DFT results

Q: What does TM give for HfSnW2O10 [Cm] (remark: doubtful: it includes the strain energy of another functional's geometry)?
A: The formation energy from the elements is -2.2 eV per atom.